manganous sulfide (space group R-3m, no. 166), neutral B in an interstitial position, 28-atom cell by PBEsol -> net spin moment of the cell 3 μB, largest spin moment on one atom 3.841 μB
LiCo3O6 (space group C2/m), neutral Co vacancy (site 2 of 2), 30-atom cell by WC -> net spin moment of the cell 9 μB, largest spin moment on one atom 0.805 μB
ScBi2AlO6 (space group R-3), Sn substituting for Bi, 1 in 8 by mBJ -> net spin moment of the cell 1 μB, largest spin moment on one atom 0.416 μB
Cd3HgTe4 (space group R3m), Bi substituting for Te (site 4 of 4), 1 in 16 by r2SCAN+rVV10 (remark: doubtful: the moment doesn't fit the electron count, so bands are partly filled on this k-mesh) -> net spin moment of the cell 0.555 μB, largest spin moment on one atom 0.170 μB